In<sub>3</sub>Ga<sub>3</sub>S<sub>3</sub>Te<sub>2</sub>Se [P31m]; PET-OMat-S+D3(BJ) (machine-learned potential); E<sub>form</sub> -0.42 eV per atom
Au<sub>3</sub>Zn<sub>2</sub> [I4/mmm]; r2SCAN meta-GGA; E<sub>form</sub> -0.19 eV per atom
CsNa<sub>2</sub>CuO<sub>2</sub> [I4/mmm]; GAM; E<sub>form</sub> -0.88 eV per atom
Sc<sub>4</sub>HfRu [P4/mmm]; DFT-LDA; E<sub>form</sub> -0.21 eV per atom